First-principles data

orthorhombic ordered Cd0.75Zn0.25Se (No. 65) by GGA-PBE (remark: doubtful: it includes the strain energy of another functional's geometry) -> formation energy -0.4 eV/atom
2H-stannic sulfide by DFT-LDA -> formation energy -0.5 eV/atom; vs observed: formation enthalpy -153.6 kJ/mol (hexagonal, 298.15 K)
orthorhombic MgZn2O3 (No. 25) by r2SCAN meta-GGA -> formation energy -2.0 eV/atom
tetragonal Pb2ZrNbO6 (No. 99) by GGA-PBEsol -> formation energy -2.3 eV/atom